## Sc$_{2}$AlN$_{3}$ (space group P$\bar{3}$m1, No. 164), cadmium-on-aluminum substitution (CdAl), 1/4 substitution
DFT-PBEsol results
calculated widest gap near the Fermi level: 0.550 eV
calculated gap between filled and empty levels: 0.000 eV

## YTaSe5S (space group Pm)
DFT (LDA) results
density of states within about 0.4 eV of the Fermi level: 0.249 states/eV per atom

## Ga2AlAsNP (space group C2221)
PET-OMAD-S (machine-learned potential) results
bulk modulus: 98 GPa

## ZrSe$_{3}$ (space group P2$_{1}$/m, No. 11), nanosheet, 1L nanosheet
r2SCAN+D3(BJ) results
electron affinity: 4.76 eV